Ca3Ga2As4 in C2/c was studied in r²SCAN, where its enthalpy of formation equals -1.03 eV per atom.
Within r²SCAN+rVV10, Cu2ScTe3 in P21/m is found to have a Cu 3d PDOS at E_F (states/eV/Cu atom) of 0.19, a Sc 3d PDOS at E_F (states/eV/Sc atom) of 0.22, a Te 5s PDOS at E_F (states/eV/Te atom) of 0.007 and a Te 5p PDOS at E_F (states/eV/Te atom) of 0.45.
Ba4In2P in I4/mmm was studied in r²SCAN, where its enthalpy of formation equals -0.69 eV per atom.
LaMg2In3 in P63/mmc was studied in r²SCAN, where its interband contribution to ε_2 at 3 eV equals 12 and its interband contribution to ε_2 at 5 eV equals 4.0.
La2Ru2Al3 in C2/m was studied in r²SCAN, where its C46 equals -8.8 GPa.
Y8CO4N3 in R-3m was studied in r²SCAN, where its interband contribution to ε_2 at 0.5 eV equals 1.8, its interband contribution to ε_2 at 0.75 eV equals 0.58, its interband contribution to ε_2 at 1 eV equals 0.31, its interband contribution to ε_2 at 1.25 eV equals 0.40, its interband contribution to ε_2 at 1.5 eV equals 0.59 and its interband contribution to ε_2 at 2 eV equals 0.50.
Nd6Pd13Zn4 in Im-3m was studied in r²SCAN, where its g(E_F) equals 0.33 per eV per atom.
BaLaCrTiO6 in F-43m was studied in r²SCAN+U, where its abs(C_Q) for O equals 2.53 MHz and its max. NQR freq. (O) equals 0.714 MHz.